Simulation summary

Compound & Symmetry & System & Method & Calculated smallest direct gap [eV] \\
\hline
ScAg$_3$As$_2$O$_8$ & C2/m & [010] axis strained by +3%, remaining dimensions unchanged & hybrid DFT (HSE06) & 2.892 \\